{"compound": "bare Cu(111) slab", "system": "surface Cu atom (bonded to 9 Cu, and to W of the adsorbate; level with the adsorbate-free surface's top heavy atom; one of 2 alike) beside the adsorbed product of the step W(CO)6 → W(CO)5* + CO*, adsorbed at a surface density of 1.14 × 10¹⁴ per cm²", "method": "PBEsol ΔSCF on r2SCAN+rVV10 geometries", "remark": "its lab check passed, but had no case like this; the product may have lower forms", "Cu 2p3/2 BE (vs. EF, one-point calibration to experiment) [eV]": 932.75, "ΔEB(Cu 2p3/2) relative to the substrate line [eV]": -0.06}